First-principles data

| Compound | Symmetry | Case | Functional | Result | measured |
|---|---|---|---|---|---|
| fcc La | Fm-3m | - | PBEsol | density of states within about 0.2 eV of the Fermi level 1.780 states/eV per atom; mean Fermi velocity 4.663 10⁵ m/s; Drude plasma energy (mean over directions) 6.127 eV; resistivity times mean free path, ρλ (mean over directions) 6.798 10⁻¹⁶ Ω m² | - |
| NbPt | No. 194 | in the unit cell of NbCu | PW91 | density of states within about 0.2 eV of the Fermi level 1.022 states/eV per atom; mean Fermi velocity 3.468 10⁵ m/s | - |
| δ-titanium nitride | - | - | PBE | density of states within about 0.2 eV of the Fermi level 0.408 states/eV per atom; mean Fermi velocity 7.231 10⁵ m/s; Drude plasma energy (mean over directions) 7.878 eV; resistivity times mean free path, ρλ (mean over directions) 5.957 10⁻¹⁶ Ω m² | plasma energy = 7 eV |
| Hf2ZrC3 | No. 164 | - | PBEsol | density of states within about 0.2 eV of the Fermi level 0.145 states/eV per atom; shear modulus (Hill average) 182.2 GPa; Young's modulus (Hill average) 439.3 GPa; elastic constant C11 484.9 GPa; elastic constant C12 123.4 GPa; elastic constant C13 137.6 GPa | - |
| TaWN2 | No. 44 | - | PBEsol | density of states within about 0.2 eV of the Fermi level 0.336 states/eV per atom; mean Fermi velocity 5.634 10⁵ m/s; Drude plasma energy (mean over directions) 5.365 eV; resistivity times mean free path, ρλ (mean over directions) 10.25 10⁻¹⁶ Ω m² | - |
| HfZrC2 | No. 123 | in the unit cell of HfTaC2 | r2SCAN | density of states within about 0.2 eV of the Fermi level 0.118 states/eV per atom; Drude plasma energy (mean over directions) 3.385 eV; Drude plasma energy (in the basal plane) 3.385 eV; Drude plasma energy (along c) 3.384 eV; resistivity times mean free path, ρλ (mean over directions) 30.14 10⁻¹⁶ Ω m²; resistivity times mean free path, ρλ (in the basal plane) 30.05 10⁻¹⁶ Ω m² | - |
| IrAg | No. 187 | in the unit cell of IrCu | PBEsol | density of states within about 0.2 eV of the Fermi level 1.171 states/eV per atom; mean Fermi velocity 3.268 10⁵ m/s; Drude plasma energy (mean over directions) 6.749 eV; Drude plasma energy (in the basal plane) 7.131 eV; Drude plasma energy (along c) 5.913 eV; resistivity times mean free path, ρλ (mean over directions) 5.953 10⁻¹⁶ Ω m² | - |
| YHg2 | No. 191 | in the unit cell of LaHg2 | PBEsol | density of states within about 0.2 eV of the Fermi level 0.635 states/eV per atom; mean Fermi velocity 6.055 10⁵ m/s | - |